gaseous CuF(OH) (name: fluoro(hydroxo)copper) was studied in ωB97X-D3(BJ), where its distance between the copper and fluorine atoms equals 1.735 Å, its distance between the copper and oxygen atoms equals 1.733 Å and its θ_F-Cu-O equals 178 °.

Within PBE0-D3(BJ), gaseous CuF2 is found to have a r(Cu-F) between the central atom and the ligand of 1.717 Å, an intrinsic atomic orbital (IAO) charge of the central Cu atom of 1.48 e and a QTAIM charge on the central Cu of 1.39 e.